DFT results

GGA-PBEsol gives Pt$_{2}$Ru$_{2}$GeSi$_{3}$ (Pm) (remark: doubtful) a density of states within about 0.2 eV of the Fermi level of 0.112 states/eV per atom. LDA gives cubic copper(I) telluride (remark: doubtful) a density of states within about 0.2 eV of the Fermi level of 0.039 states/eV per atom. GGA-PBE gives FeNiN (P4/mmm) (+1.5% biaxial strain in the (001) plane) a density of states within about 0.2 eV of the Fermi level of 0.769 states/eV per atom, a mean Fermi velocity of 2.572 10⁵ m/s, a spin polarisation near the Fermi level of -10.52 %, a largest spin moment on one atom of 2.337 μB, an energy relative to the unstrained cell of 4.919 meV/atom and a mean in-plane stress, positive in tension of 5.907 GPa. GGA-PBEsol predicts that PbCdSTe (P4/mmm) (at 2 GPa) has a density of states within about 0.2 eV of the Fermi level of 0.144 states/eV per atom. GGA-PBEsol gives Fe$_{2}$MnPt$_{3}$Ni$_{2}$ (Pmmm) a density of states within about 0.2 eV of the Fermi level of 0.833 states/eV per atom, a spin polarisation near the Fermi level of -38.23 % and a largest spin moment on one atom of 3.259 μB. optB88-vdW gives zirconium monosulfide (P4/nmm) a density of states within about 0.2 eV of the Fermi level of 0.656 states/eV per atom and a mean Fermi velocity of 4.859 10⁵ m/s. GGA-PBEsol gives PtAl$_{7}$ (Pmmm) a density of states within about 0.2 eV of the Fermi level of 0.334 states/eV per atom. LDA gives GeTiSSe3 (P3m1) (at 3 GPa) a density of states within about 0.2 eV of the Fermi level of 0.296 states/eV per atom.